{"compound": "Mn5Ga(010) slab", "space_group": "Cmmm, orthorhombic", "method": "RPBE", "remark": "relaxed again to a c axis 7% shorter than its try's", "adsorption energy of O by RPBE [eV]": -1.37, "adsorption energy of C by RPBE [eV]": 0.48, "adsorption energy of C less that of O by RPBE [eV]": 1.85}